Calculated properties

formula  symmetry  system  theory  remark  surface energy [J/m²]  measured
orthorhombic LuNiC2 (lutetium nickel carbide)  Amm2, #38  (1 0 2) surface, ISPIN = 1  r²SCAN  -  1.8  -
K2AuAsS4  P21/m  (10-1) surface  r²SCAN+rVV10  -  0.2  -
RbBaYWO6  P42/mmc  (111) surface  r²SCAN  -  1.2  -
orthorhombic CoNiPtSi6 (cobalt nickel platinum silicide)  Imm2, #44  (0 1 3) surface, ISPIN = 1  r²SCAN  -  1.2  -
triclinic NbTlI3Br2Cl  P1, #1  (1 1 0) surface  r²SCAN+rVV10  may be polar  0.2  -
orthorhombic BPH6  Pmn2_1, #31  (3 1 0) surface  r²SCAN+rVV10  -  0.1  -
monoclinic RbBiSb (rubidium bismuth antimonide)  C2/m, #12  (3 1 0) surface  r²SCAN  -  0.2  -
Na4Ag3Al10Si4  I4/mmm  (001) surface  r²SCAN  -  0.3  -
rhombohedral Ta2BiLaCa4O12  R3, #146  (10-11) surface  r²SCAN  perhaps lowered by a distortion  1.1  -
InPb4Bi  Amm2  (010) surface  r²SCAN  perhaps lowered by a distortion  0.3  -
Ag3Au3In  Ama2  (010) surface  r²SCAN  -  0.7  -
orthorhombic Sc4Y2SiS5  Cmmm, #65  (0 0 1) surface  r²SCAN  -  0.6  -
cubic intermetallic YMgAu2  Fm-3m, #225  (1 1 0) surface  r²SCAN  -  1.1  -
MnAlNbO5  P-1  (100) surface  r²SCAN+U  -  0.9  -
vaterite CaCO3 (Cc model)  -  (1 1 -1) surface  r²SCAN  -  0.8  CaCO3 (R-3c): surface energy 0.23 J/m² (experimental)
Sc4ZrP5  P63/mmc  (10-12) surface  r²SCAN  -  1.4  -